formula; system; theory; distortion energy of the surface on adsorption [eV]; deformation energy of the adsorbate [eV]; interaction energy between the deformed adsorbate and the deformed surface [eV]; nonlocal vdW term of the adsorption energy [eV]; ΔZPE of adsorption [eV]; highest adsorbate harmonic frequency [cm^-1]
BBr3-adsorbed α-cristobalite SiO2 (101) surface, 4.9 single silanol groups/nm²; intact molecule, surface coverage 0.61 nm^-2; r2SCAN+rVV10; 0.48; 1.02; -2.30; -0.30; 0.02; 808